DFT results

- 2H-moly disulfide, point defect Y_{Mo}: HSE06 hybrid DFT nearest-neighbour distance d_NN of Y (neighbour: S), charge -1 2.56 Å, off-center displacement of Y (charge state -1) 0.02 Å